Simulation summary

r2SCAN meta-GGA gives monoclinic AgZrSc (C2/m, monoclinic) a magnitude of e²qQ/h at the Zr site of 36.5 MHz, a highest zero-field quadrupole resonance frequency of the Zr nuclei of 11.0 MHz, an EFG Vzz (Ag) of -3.11 ×10²¹ V/m² and an Ag quadrupolar asymmetry parameter ηQ of 0.17.
r²SCAN+U gives triclinic PuCoAc2O8 (P-1, triclinic) an electron effective mass at 11° from the normal to the ab plane of 1.2 m₀, an effective mass of electrons (16° from the normal to the a–c plane) of 3.1 m₀ and an effective electron mass at 17° to the a direction of 4.4 m₀.
r2SCAN meta-GGA predicts that rhombohedral Ir3TiBa4O12 (R-3m, rhombohedral) has a Js of 0.030 T and a spin polarization at the Fermi level of -20 %.
r2SCAN meta-GGA gives orthorhombic ordered BaFe2As0.5P1.5 (Amm2, orthorhombic) a C11 of 136 GPa, a C12 of 26.6 GPa, a C13 of 43.2 GPa, a C22 of 121 GPa, a C23 of 39.0 GPa and a C33 of 95.5 GPa.